Simulation summary

Within GW (G0W0@r²SCAN), Ba2MgP2 (Cmc21, orthorhombic) is found to have a calculated Eg of 1.79 eV.

Sc3Mg2Zn2 (C2/m, monoclinic) was studied in r²SCAN, where its hyperbolic window width equals 0.00 eV and its avg. Im ε_inter for λ from 800 to 2500 nm equals 32.

α-ditantalum carbide (P-3m1, trigonal) was studied in r²SCAN, where its unscreened Drude plasma frequency ħω_p equals 3.85 eV, its smallest principal value of unscreened ħω_p equals 3.72 eV, its lowest plasmon energy equals 22.66 eV, its solar-weighted absorptance of an optically thick sample equals 46 %, its VLT (10 nm film) equals 24 % and its hyperbolic window width equals 0.00 eV.

V2O2(CN2) (P-3m1, trigonal) was studied in r²SCAN, where its atomic volume equals 10.2 Å³ per atom.

YScTeSe (R3m, rhombohedral) was studied in r²SCAN, where its yttrium 4d occupation number per atom equals 2.3, its scandium 3d occupation number per atom equals 2.0, its scandium 3d band centre (filled states only, Fermi level at zero) equals -2.58 eV, its tellurium 5s occupation number per atom equals 1.7, its tellurium 5s band centre (filled states only, Fermi level at zero) equals -12.56 eV and its tellurium 5p occupation number per atom equals 4.6.

Eu2SiS4 (P21/m) was studied in r²SCAN, where its electric field gradient Vzz at Si equals -0.25 ×10²¹ V/m² and its EFG asymmetry (Si) equals 0.67.

Within r²SCAN+rVV10, K2NaHoCl6 (P21/c, monoclinic) is found to have an effective mass of electrons along the crystallographic b axis of 6.5 m0, an electron effective mass at 15° from the c axis of 13 m0 and an effective mass of conduction electrons along a direction inclined 15° to the reciprocal lattice vector a* of 20 m0.

SrMg2Bi2 (C2/m, monoclinic) was studied in r²SCAN+rVV10 shifted to the HSE06 gap, where its b-axis refractive index at 589 nm equals 4.25, its refractive index at 589 nm at 36° to the c axis equals 4.59 and its index of refraction at 51° to the a-axis for a wavelength of 589 nm equals 5.63.

Mg6MnS8 (Fm-3m) was studied in HSE06, where its calculated Eg^dir equals 1.65 eV.

Within r²SCAN+rVV10, C15H15F3N2O2S (P-1, triclinic) is found to have a distance between the nearest carbon and sulfur atoms of 1.69 Å.

Within r²SCAN, CsHSi2O5 (Pnma, orthorhombic) is found to have a valence-band separation Ev1 − Ev2 of 0.00 eV.

Within r²SCAN+rVV10, Ca8Sb5As (I-4) is found to have a N(EF) with SOC of 0.58 per eV per atom.